Calculated properties

compound  symmetry  theory  result
Nb1 O6 Ta1 Zn1  P1  r²SCAN  volume 13.0 Å³ per atom
Ba6 Ir1 Pt1  R3  r²SCAN  logarithmic mean energy of the phonons that couple in r2SCAN 5.8 meV; product of λ and the phonons' mean square energy 9 meV²
As1 Ge1 Te3  P21/m  r²SCAN  resistivity at 300 K of a square wire 8 nm wide in r2SCAN 84.4 μΩ cm
C16 Ge1 Si15  P-42m  HSE  volume 10.4 Å³ per atom